Rb₄IBr₃F₄ (Amm2) by HSEsol (remark: doubtful: it includes the strain energy of another functional's geometry) => E_mix (ref. RbIF and RbBrF, both I4/mmm) -6.442 meV atom⁻¹
GaS₂ (gallium sulfide) (P-1), atomically thin sheet, 1-layer by HSE06+D3 => electron affinity 3.37 eV
titanium disilicide (TiSi₂) (C2/c), Pd incorporated on the Si sublattice (12-fold site), 1 in every 20 substituted by SCAN+rVV10 => density of states within about 0.4 eV of the Fermi energy 0.340 states/eV per atom
(010) K₂PbSeTe surface (P2₁/m), 11.3 Å thick layer by DFT (PBEsol) => E_vac − E_VBM 4.07 eV
Sr2CeIrO6 (P21/c), (010) surface, 8.8 Å film by hybrid DFT (HSE06) => net magnetization 0.10 Bohr magnetons per atom
Sr-Ag-Zn compound Sr₃Ag₉Zn₂ (Immm) by HISS => density of states within about 0.4 eV of the Fermi energy 0.328 states/eV per atom
Sc₂CrC₂ (scandium chromium carbide) (C2/m), (001) face, 5.5 Å thick layer by DFT (r2SCAN) => surface energy 1.90 J m⁻²
Ta3W3Mo2 (Immm) by vdW-DF3-opt2 (remark: doubtful: it includes the strain energy of another functional's geometry) => E_form -0.12 eV atom⁻¹